DFT results

Within DFT (r2SCAN), RaHfSi3O9 [P-6c2] is found to have an average volume per atom of 14.5 Å^3/atom.
Within r²SCAN+U, KCr5O8 [C2/m] is found to have an average volume per atom of 11.1 Å^3/atom.